Calculated properties

formula & case & method & remark & ²⁷Al isotropic hyperfine coupling constant [MHz] & ²⁷Al anisotropic hyperfine constant b (A∥ = a + 2b) [MHz] \\
\hline
alpha-Al2O3 & Ge dopant on an Al site neighboring a H interstitial defect (Ge_Al–H_i), charge +1, spin 1/2, about C1 symmetry, nucleus: Al with 6 O at 1.83 to 1.99 Å, 3.45 Å from the atom with the most spin & DD-PBE0 on HSE06 geometries & this charge is never the stable one; the isotropic part lacks core polarization & 11.6 & 1.35 \\
AlN & aluminum–nitrogen divacancy (V_Al–V_N), charge +1, spin 1/2, about C1 symmetry, nucleus: Al with 4 N at 1.86 to 1.89 Å, 1.86 Å from the atom with the most spin & r2SCAN on HSE06 geometries & the isotropic part lacks core polarization & -28.8 & 1.16 \\